Compound  Symmetry  Case  Method  Remark  Result
free-standing HfO2 slab (parent phase: monoclinic P21/c, orientation: (-111), cation layers: 6)  -  2×1 cell, bare, doped with 2 Y for Hf and 1 O vacancy per 87 Å² cell, dopants in the outermost cation layer  r²SCAN on r²SCAN+rVV10 geometries  the same calculation in r2SCAN+rVV10 missed its lab check  segregation energy from the film's middle (negative if favorable) -1.267 eV per Y
the first intermediate in the aqueous oxidation of the Si-Si bond of Si(OH)F-Si on an edge of a ten-atom cage cut from silicon and capped with H, as on a (100) face (a cluster model of silicon) by peracetic acid with HF  -  3 further explicit waters, etchant at 1 mol/L, its parts already together, multistep oxidation; at this point: adduct  B3LYP-D4/C-PCM  -  Si-Si distance (bond to the leaving group) 2.372 Å
the reaction (CH3)2NNH2* → CH3N(CH2)NH2* + H* on Rh(111) precovered with 1.3 hfac per nm²  -  1.57 nm² cell, hfac: hexafluoroacetylacetonate  optB88-vdW//rev-vdW-DF2  the same calculation in rev-vdW-DF2 missed its lab check on clean surfaces' barriers; any barrier to entering the layer is left out  energy of the transition state relative to the gas-phase reactant -1.50 eV
rutile TiO2  P42/mnm  Tc on Ti's site, charge +2, spin 1/2, about C2 symmetry, nucleus: O with 3 Ti at 1.90 to 2.04 Å, 3.57 Å from the atom with the most spin, mean of 2 alike  DD-PBE0 on HSE06 geometries  -  isotropic ¹⁷O hyperfine coupling a -0.03 MHz; axial ¹⁷O hyperfine coupling b (A∥ = a + 2b) -0.66 MHz; net spin on the atom (in its Voronoi cell) 0.002 electrons
α-PdCl2(110)  -  reaction Pd* + NMe3(g) → Pd(NMe3)* at a top Pd atom (originally bonded to 4 Cl), 1.55 nm² cell  HSE06-D3(BJ)//r²SCAN+rVV10  not checked against measurements; a state may be metastable  reaction energy of the ligand's uptake -0.35 eV
a-In-Ga-O (cation ratio In:Ga = 2:1)  -  O atom (bonded to 2 In and 1 Ga; 3.77 Å from the defect) at an O vacancy holding two H (charge +2; as one H on metal and a hydroxyl; the missing O was bonded to 2 In and 2 Ga; nearest metals Ga at 1.8 Å, Ga at 1.9 Å, In at 2.7 Å, In at 3.2 Å and Ga at 3.5 Å)  DFT-r2SCAN  such values missed their lab check; a learned potential made the glass; includes a lasting rearrangement of the glass  quadrupole coupling C_Q of ¹⁷O 4.36 MHz; field-gradient asymmetry η 0.33
reaction Ru(dmpd)2* + H* → Ru(dmpd)* + Hdmpd* on Ru(0001) precovered with 5.0 H per nm²  -  1.59 nm² cell, Hdmpd: 2,4-dimethyl-1,3-pentadiene, dmpd: 2,4-dimethylpentadienyl  harmonic transition-state theory on r²SCAN+rVV10//rev-vdW-DF2  the same calculation in rev-vdW-DF2 missed its lab check on clean surfaces' barriers; the search may have missed a lower arrangement of the layer; only an estimate, as no saddle converged; may be too fast, as any rise to the separated fragments isn't counted  log10 of the forward rate constant in s⁻¹ (400 °C, per site at unit coverages) 7.4
amorphous In-Ga-Zn oxide (In:Ga:Zn = 1:1:2)  -  O atom (of a hydroxyl; neighbours Ga at 1.85 Å (which has 4 O), Zn at 2.20 Å (4 O), In at 2.22 Å (5 O); H at 1.015 Å; 1.01 Å from the defect) at interstitial H (charge +1; as a hydroxyl; nearest metals Ga at 2.5 Å, In at 2.7 Å, Zn at 2.7 Å, Zn at 2.7 Å and Zn at 2.9 Å), 1 eV broadening, energy scale calibrated to ZnO's measured peak  r²SCAN with half a core hole  such values missed their lab check; a learned potential made the glass  onset of the O K-edge absorption (where the cross-section reaches 0.25 Mb) 533.24 eV; centroid of the O K-edge absorption (over 528 to 548 eV) 540.65 eV; peak energy of the O K-edge absorption (1st of 3 peaks) 537.1 eV; peak energy of the O K-edge absorption (2nd of 3 peaks) 540.1 eV; peak energy of the O K-edge absorption (3rd of 3 peaks) 541.9 eV
Ta  Im-3m  isolated [100] wire in vacuum, 2.04 nm in diameter,, 60 atoms per repeat, 300 K, current along the wire  PBEsol on rescaled r²SCAN geometries  not checked against measurements  ballistic conductance (Fermi level shifted by -0.2 eV) 55.8 G₀; ballistic conductance (Fermi level shifted by -0.1 eV) 53.8 G₀; ballistic conductance (Fermi level shifted by +0.1 eV) 52.1 G₀; ballistic conductance (Fermi level shifted by +0.2 eV) 51.2 G₀
amorphous indium gallium zinc oxide (In:Ga:Zn = 3:2:1 in atomic ratio) with interstitial chlorine  -  Fermi level at the conduction band minimum, against ½Cl2  HISS  a learned potential made the glass; not checked against measurements  standard deviation over sites of the formation energy (charge -1) 0.45 eV
BN  -  N recoil, hexagonal BN structure, bonded to 3 B, 192-atom cell at 0 K, at r2SCAN+rVV10's lattice, kicked about 3° off [0001], 88° from pointing at a bonded neighbour, on a line that passes 0.2 Å from the B atom 3.2 Å ahead  r²SCAN molecular dynamics  -  farthest excursion of the struck atom (after a recoil of 11.9 eV) 1.55 Å; farthest excursion of the struck atom (after a recoil of 14.3 eV) 1.70 Å; farthest excursion of the struck atom (after a recoil of 17.2 eV) 1.85 Å; farthest excursion of the struck atom (after a recoil of 20.6 eV) 2.03 Å; farthest excursion of the struck atom (after a recoil of 24.8 eV) 2.80 Å; farthest excursion of the struck atom (after a recoil of 29.7 eV) 2.98 Å
the aqueous cleavage of the Si-O bond of Si(OH)3-OSn(OH)3 (a cluster model of a silicate of Sn) by H3PO4  -  3 further explicit waters, etchant at 1 mol/L, associative path  ωB97M-V/C-PCM//B3LYP-D4  this method missed its lab check; includes the metal's uptake of water; the metal may hold too few waters; forms with a further bridge, which can be much lower, were left out  Gibbs energy of the reactant complex relative to the separated reactants (25 °C) -51.6 kJ/mol; Gibbs energy of the first intermediate relative to the separated reactants (adduct, 25 °C) -27.9 kJ/mol; Gibbs energy of the third intermediate relative to the separated reactants (adduct, 25 °C) -3.6 kJ/mol